Computed values

- SiS2-type BeCl2, +4.5% strain along the [001] axis, no transverse cell relaxation: LDA directional harmonic mean hole mass ⟨1/m_h*⟩⁻¹ 2.752 m_e
- tetragonal Sn2CO2 (space group I-4m2, #119): revPBE+D3(BJ) theoretical minimum direct energy gap 0.225 eV